Simulation summary

* ZnEt2 adsorbed on GaN(10-10), with one F on each top Ga and one H on each top N, molecular adsorption, coverage 1.01 nm⁻²: r2SCAN+rVV10 substrate deformation energy E_def,sub 0.03 eV, deformation energy of the adsorbate 0.06 eV, interaction energy (E_int) of the distorted fragments, adsorbate and surface -0.97 eV, nonlocal dispersion component of E_ads -0.44 eV
* atomic H coadsorbed with 5.0 preadsorbed CH3C per nm² on Ir(111), simulation cell of 1.61 nm² in the surface plane: rev-vdW-DF2 net Bader charge of the adsorbate -0.10 e, adsorbate-induced work function change 0.01 eV, highest unscaled harmonic adsorbate frequency ω_max 2087 cm⁻¹
* In3AlAs4 [P-43m], Pd on In's site, an ordered alloy: DD-RSH-CAM (remark: a charge may not be stable) highest thermodynamically stable charge state 1 e
* Mo(110), with half a layer of O in threefold hollows (2×1), one impact of a neutral 50 eV Ar atom, incident along the normal, aimed at a point 0.1 Å from the highest Mo atom, on a line that passes 1.77 Å from O 1.1 Å above the top and 1.78 Å from O 1.1 Å above the top, slab at 0 K, depths below the host's highest atom, negative above it: r2SCAN molecular dynamics (remark: one trajectory, not a mean) potential energy change at 27.6 fs 8.74 eV, potential energy change at 35.9 fs 10.04 eV, potential energy change at 43.8 fs 15.75 eV, potential energy change at 51.6 fs 14.25 eV, potential energy change at 67.3 fs 17.76 eV, potential energy change at 75.1 fs 20.02 eV
* isolated W adatom on Cu(111) with 25% Si in the top layer: transition-state theory on r2SCAN+rVV10 (remark: not checked against measurements; functionals disagree on its spin; the added element's arrangement is assumed; the prefactor is assumed, and may be tenfold off) rate per path of the adatom exchange mechanism with a surface-layer atom at 25 °C 4200 s⁻¹, rate per path of the adatom exchange mechanism with a surface-layer atom at 100 °C 290000 s⁻¹, rate per path of the adatom exchange mechanism with a surface-layer atom at 250 °C 3.6e+07 s⁻¹, rate per path of the adatom exchange mechanism with a surface-layer atom at 400 °C 5.3e+08 s⁻¹
* one Re atom on free-standing monolayer 1H-WS2 with O in place of one S of the upper face, where it lands from above, in a periodic sheet of 81 atoms: HSE06+rVV10 on r2SCAN+rVV10 geometries HOMO level, with the atom-side vacuum level as zero -5.06 eV, absolute LUMO level on the vacuum scale, atom side -3.99 eV
* Ga-site-doped GaAs (F-43m) with 6.9×10²⁰ Zr atoms per cm³ (3.12% of that sublattice), periodic charge-neutral doping, pristine r2SCAN lattice constants, SOC not included: TASK on r2SCAN geometries (remark: not checked against measurements) valence-band shift ΔEv relative to the undoped crystal, aligned at the host cores -0.101 eV, VBM spectral weight 95 %, VBM weight on Zr 2.6 %, difference in valence band edge energy between spin channels (minority minus majority) 0.018 eV, energy shift of the bottom of the conduction band on doping, with the cores of the host atoms lined up 0.027 eV, spectral weight retained by the conduction band edge 89 %
* AlN(10-10) with each surface Al terminated by one F and each surface N by one H, etch step *Al + *NH2 + HCl(g) → *Al-Cl + NH3(g) (HCl turning NH2 into NH3; once the site has reacted with 1 HCl), periodic slab with a lateral area of 0.93 nm²: r2SCAN+rVV10 E_HOMO − E_vac of the slab before reaction -8.75 eV, E_LUMO (slab, before reaction, vs. vacuum) -3.49 eV
* a-InGaZnO (In:Ga:Zn = 1:3:6), Ga atom (with a share of the trapped electrons; neighbours O at 1.92, 1.93 and 1.94 Å; nearest metal Zn at 2.41 Å; 3.89 Å from the defect) at an O vacancy holding one H (charge -1; as H on metal; the missing O was bonded to 1 Ga and 3 Zn; nearest metals Ga at 1.8 Å, Zn at 2.0 Å, Zn at 2.0 Å, Zn at 2.6 Å and In at 3.3 Å): r²SCAN (remark: such values missed their lab check; a learned potential made the glass; it may ionize in a larger cell; metals trap two of the electrons, and in HSE06 such forms are almost never as stable as charge +1; the sign means little, as η is near 1) ⁷¹Ga quadrupole coupling C_Q (eQV_zz/h) -18.6 MHz, asymmetry ηQ of the quadrupole coupling tensor 0.90
* O vacancy in the interfacial region between Al2O3 and the As-terminated In0.5Ga0.5As(001) substrate, 5.2 Å into the amorphous Al2O3 from interface 2, the lower As-terminated (001) face of In0.5Ga0.5As against Al2O3, at a site bonded to 3 Al, Fermi level at the VBM of In0.5Ga0.5As, against O2 molecules: HISS (remark: one site in one model; not checked against measurements) defect formation energy in charge state 0 6.53 eV
* HfO4Zr [Pc], yttrium–hydrogen defect pair (Y_Hf–H_i), polar orthorhombic phase, Hf and Zr in alternate (001) planes, charge +1, spin 1/2, about C1 symmetry, nucleus: Zr with 7 O at 2.06 to 2.24 Å, 2.16 Å from the atom with the most spin: PBEsol on HSE06 geometries ⁹¹Zr nuclear quadrupole coupling constant (NQCC) 31.3 MHz, Voronoi atomic spin population ρ -0.013 electrons
* glassy ZrSiO4, one N2 molecule, at one cell's bottleneck, in a ring of 3 Zr, 4 Si and 7 O atoms, centred 1.59 Å from the nearest atom of the undisturbed glass, closest contact N to O 2.41 Å: r2SCAN on r2SCAN+rVV10 geometries (remark: not checked against measurements; a learned potential made the glass) energy barrier for permeation from the gas phase to the highest saddle point on the most favourable path through the glass 2.88 eV, overall diffusion barrier along the optimal minimum-energy path (MEP) through the glass, referenced to the lowest-energy site 2.79 eV
* Al2Pt [Fm-3m], off-center N on the Pt site: r²SCAN (remark: not checked against measurements; a lower pair with a displaced host atom isn't counted) E_f − E_f,min for N sites, Pt-rich limit bounded by zero native defect formation energy 0.36 eV
* a single Ge adatom on Rh(110): GGA-PBEsol (remark: the same calculation in r2SCAN+rVV10 missed its lab check on barriers) lowest-barrier direction's hop activation energy 0.361 eV, hopping diffusion barrier E_hop along the next-easiest direction after the easiest 1.267 eV, surface exchange barrier 0.916 eV
* c-In2O3, zinc–hydrogen defect pair (Zn_In–H_i), In sublattice position coordinated by 6 O atoms, mean separation 2.19 Å, total spin magnetization 1 μB (charge state +1), 0 μB (charge state 0), metastable state of the +1 defect: DD-r2SCAN mass-weighted lattice relaxation ΔQ between the +1 and 0 charge states 3.28 amu^½ Å, largest atomic displacement between the +1 and 0 charge states 0.28 Å
* a-InGaZnO (In:Ga:Zn = 1:1:4), Zn atom (bonded to 4 O; 2.98 Å from the defect) at interstitial H (charge -1; as a hydroxyl; nearest metals Ga at 2.5 Å, Zn at 2.6 Å, Zn at 2.6 Å, Zn at 2.9 Å and Ga at 2.9 Å): r²SCAN (remark: not checked against measurements; a learned potential made the glass; it may ionize in a larger cell; metals trap two of the electrons, and in HSE06 such forms are almost never as stable as charge +1; without the cell's charged background, about 0.2 eV higher per unit of positive charge; with the core hole its sign may differ) initial-state zinc 1s core-electron binding energy minus its mean value in the film without defects 0.51 eV, defect-induced initial-state shift in the Zn 1s binding energy of the same atom 0.35 eV